## β-Si3N4(0001) with a mixed termination of 6.0 NH2 nm⁻² and 6.0 NH nm⁻², etch step (*N)2(*NH)Si(CH3) + HF(g) + H2O(g) → (*N)2(*NH)SiF + CH4(g) + H2O(g) (HF replacing CH3, with H2O as the proton's relay), lateral cell size: 1.50 nm²
HSE06-D3(BJ)//r²SCAN+rVV10 with a CCSD(T) cluster correction results
remark: r2SCAN+rVV10 missed its lab check on barriers; a proton is already shared or passed in the adsorbed state
Ea (from the adsorbed state): 2.42 eV